Calculated properties

1. AlAg (P4/mmm, #123): PBE (remark: doubtful) alloy formation energy referenced to the Fm-3m phases of aluminum and silver -8.958 meV per atom
2. AlAg3 (Pm-3m, #221): MACE-MPA-0 (machine-learned potential) alloy formation energy referenced to the Fm-3m phases of aluminum and silver -47.97 meV per atom